Calculations on CrMnTe₂I (Pnma) with r2SCAN+rVV10 yield a formation enthalpy of -0.6 eV per atom.
Calculations on RuTi₄Si₃ (I4/mcm) with GGA-PBE yield a formation enthalpy of -0.7 eV per atom.